First-principles data

harmonic transition-state theory on r²SCAN+rVV10//rev-vdW-DF2 run on reaction RuO(PhEt)* → RuO* + PhEt* on Ru(10-15), PhEt: ethylbenzene (remark: the same calculation in rev-vdW-DF2 missed its lab check on barriers; the barrier may be too low, as DFT didn't follow the whole path) finished: log10 of the forward rate constant in s⁻¹ at 200 °C = 9.9, log10 of the forward rate constant in s⁻¹ at 300 °C = 10.5, log10 of the forward rate constant in s⁻¹ at 400 °C = 10.8, log10(k_rev/s⁻¹) at 300 °C, per site at unit coverages = 6.6
harmonic transition-state theory on rev-vdW-DF2 run on elementary step CH2CH* + O* → CH2C* + OH* on Mo(110) (remark: this method missed its lab check on barriers) finished: log10 k_fwd (s⁻¹ per site, unit coverages) at 200 °C = -1.7, log10 k_fwd (s⁻¹ per site, unit coverages) at 300 °C = 0.9, log10 k_fwd (s⁻¹ per site, unit coverages) at 400 °C = 2.8, log10(k_rev/s⁻¹) at 300 °C, per site at unit coverages = 8.7